DFT results

Formula	Space group	Functional	Result
FeGeOSe	Pca21	r²SCAN+rVV10	calculated minimum direct band gap 1.06 eV
C11H10CdN2O5	P-1	r²SCAN+rVV10 shifted to the HSE06 gap	589 nm refractive index along an indicatrix axis inclined at 49° to b 1.54; n(589 nm) at 44° from the a axis 1.90; refractive index at 589 nm at 13° to the c axis 1.93